First-principles data

At the DFT (r2SCAN) level, N on O's site near the interface of amorphous Al2O3 on amorphous In3GaZn2O8 (2.4 Å into the amorphous In3GaZn2O8 from interface 1) (remark: one site in one model; a metastable level in HSE06; the glass itself may hold the carrier; includes a wider rearrangement of the stack; its depth differs with its charge; the same calculation in HSE06 missed its lab check) shows a (+5/+4) charge transition level above the VBM of amorphous In₃GaZn₂O₈ of 1.07 eV.
At the HISS level, a Ga DB backed by three As atoms near the GaAs(110)/HfO₂ interface (1.0 Å into the GaAs from interface 1, the upper (110) face of GaAs against HfO2, total charge +1, reaction: Ga-H + H on an anion → bare Ga + H2) (remark: one path at one site in one model; the reactants have a lower arrangement; not checked against measurements) shows a forward barrier height of 0.65 eV and a reaction energy (negative = exothermic) of 0.23 eV.
At the hybrid DFT (HSE06) level, an N vacancy near the interface of pseudomorphic Al0.5Ga0.5N on GaN(0001) (6.1 Å into the GaN from interface 2, the N face, (000-1), of GaN against Al0.5Ga0.5N, at a site bonded to 4 Ga) (remark: one site in one model; this method missed its lab check) shows a thermodynamic charge-state transition energy (+3/+1) from the valence band top of GaN of 0.47 eV, a depth of the (+3/+1) level below the GaN conduction band minimum of 2.74 eV, a thermodynamic charge-state transition energy (+3/+1) from the valence band top of Al₀.₅Ga₀.₅N of 0.70 eV, a depth of the (+3/+1) level below the Al₀.₅Ga₀.₅N conduction band minimum of 3.45 eV, a thermodynamic charge-state transition energy (+1/0) from the valence band top of GaN of 3.10 eV and a depth of the (+1/0) level below the GaN conduction band minimum of 0.11 eV.
At the PBEsol ΔSCF on r2SCAN+rVV10 geometries level, an N atom (bonded to 2 C and Zr, and to Si of the surface) of intact adsorbed Zr(NMe2)4 on Si(100)-(2×1):F with F–Si–Si–F dimers (adsorption density 0.85 nm⁻²) (remark: its lab check passed, but had no case like this; at best metastable, as a reacted form is lower) shows a N 1s binding energy (referenced to the vacuum level of the adsorbate-free surface, calibrated to one measured line) of 405.06 eV.
According to ωB97X-D3(BJ), the transition state of the gas-phase protolysis RhCl3 + (CH3)2NNH2 → Rh(CH3N(CH3)NH)Cl2 + HCl (singlet path) has an imaginary frequency magnitude of 695 cm^-1 and a Σq_Hirshfeld (atoms of reactant 1) of -0.39 e.
According to ωB97M-V//ωB97X-D3(BJ), the gas-phase dissociation As(NEt2)2(OH)⁻ → As(NEt2)2⁻ + OH (remark: not checked against measurements; the ion is at best metastable) has an E_diss at 0 K of 2.15 eV.
At the PBEsol ΔSCF on HSE06 geometries level, an O atom (bonded to 1 Ga at 1.82 Å and 2 Zn at 1.84 to 1.93 Å; 4.4 Å from the defect's centre; 1.3 Å into the amorphous InGa3Zn2O8 from the interface) at an O vacancy with added N (charge -1; 1.0 Å into the amorphous HfO2 from the interface) in a stack of amorphous HfO2 on amorphous InGa3Zn2O8 (remark: atoms' shifts narrowly missed their lab check; one small model of the interface) shows a core-level shift (CLS) of O 1s from its mean binding energy inside the pristine (defect-free) amorphous InGa₃Zn₂O₈ of -0.99 eV, an O 1s initial-state shift with respect to the average binding energy in the interior of the amorphous InGa₃Zn₂O₈ without the defect of -1.13 eV and a final-state contribution to the O 1s core-level shift relative to the mean line inside defect-free amorphous InGa₃Zn₂O₈ of 0.14 eV.
According to hybrid DFT (HSE06), N replacing O near the interface of an amorphous Al₂O₃ layer on amorphous InGaZnO₄ (distance to interface 2 = 0.4 Å, in a-Al₂O₃, nearest neighbors 2 × Al, 2 × In) (remark: one site in one model; a metastable level; this method missed its lab check) has a (0/-1) charge transition level above the VBM of amorphous InGaZnO₄ of 1.72 eV, a (0/-1) charge transition level below the CBM of amorphous InGaZnO₄ of 0.91 eV, a (0/-1) charge transition level above the VBM of amorphous Al₂O₃ of 1.57 eV and a (0/-1) charge transition level below the CBM of amorphous Al₂O₃ of 3.87 eV.
At the r2SCAN + defect scattering theory level, the O-vacancy pair (Oᵢ–Vac_{Ta}) in tantalum trialuminide in I4/mmm (D0_22 structure) (remark: not checked against measurements; only the initial slope, as a whole at.% may add far less; spin-orbit coupling would change it) shows an average residual resistivity per at.% over crystal directions, dilute limit of 83.4 μΩ cm per at.%, a residual resistivity increase per at.% of defects along [100], dilute limit of 94.6 μΩ cm per at.% and a c-axis residual resistivity per atomic percent in the dilute limit of 60.9 μΩ cm per at.%.
At the ωB97M-V/SMD//B3LYP-D4 level, the aqueous cleavage of the Hf-O bond of Hf(OH)3-OHf(OH)3 (a cluster model of HfO2) by water (1 further explicit water, in pure water, hydrolysis) (remark: this method missed its lab check; the change with temperature is unreliable; the metal has fewer neighbors than in many solids, so may react far more easily than its film; the metal may hold too few waters; ωB97M-V's barriers on metals are below measured ones; forms with a further bridge, which can be much lower, were left out) shows a ΔG‡ at 80 °C (maximum rise in G from the reactants or any prior minimum) of 46.3 kJ mol⁻¹, a common logarithm of the transition-state theory (TST) rate per bond per second in pure water at 80 °C of 6.0, a ΔG‡ at 160 °C (maximum rise in G from the reactants or any prior minimum) of 46.7 kJ mol⁻¹ and a common logarithm of the transition-state theory (TST) rate per bond per second in pure water at 160 °C of 7.3.
According to PBE0-D3(BJ)/SMD//B3LYP-D4, HF₂⁻-induced cleavage of the In-O bond in the In(OH)₂(H₂O)-OSn(OH)₃ cluster model of an In, Ga, Zn or Sn oxide (e.g. IGZO or ITO), in aqueous solution (3 extra explicit H2O, [etchant] = 1 M, incoming ligand coordinates to the metal first) (remark: this method missed its lab check; includes the metal's uptake of water; the metal may hold too few waters; forms with a further bridge, which can be much lower, were left out) has a ΔGPC relative to isolated reactants (T = 25 °C) of -93.1 kJ mol⁻¹.
According to DFT-PBEsol, the band of the C-C stretch of CH3 bonded to C (mixed with the rock of CH3 bonded to C; the 2nd highest in wavenumber of 3 such; 2 modes per cell) at the reacting site after the step N-H* + Mo(NtBu)2(NMe2)2 → N-Mo(NtBu)2(NMe2)* + HNMe2 on β-Si3N4(0001) with 6.0 NH2 and 6.0 NH per nm² (1.5 nm² cell) (remark: such values missed their lab check in r2SCAN+rVV10; the product may have lower forms) has an intensity-weighted band centre (harmonic) of 892 cm^-1.